Calculations on tetragonal CaTiO₃ perovskite ([001] axis strained uniaxially by -1.5%) with HSE06 yield a mean transverse strain of 0.469 %. Calculations on SiCl₃ (space group R3̄, rhombohedral) with HSE06+BSE yield an energy of the lowest bright exciton of 4.517 eV and a refractive index at 589 nm with excitons of 1.732. Calculations on Ta₂Pt₃S₄Se₆ (space group P3m1, trigonal) with r2SCAN-L yield a density of states within about 0.4 eV of the Fermi level of 0.322 states/eV per atom. With rMS-RPBEl, we obtain for MnSiN₂ (space group P6₃/mmc, hexagonal) (constrained to the MnCN₂ lattice) a net magnetic moment of 0.8 μB per atom.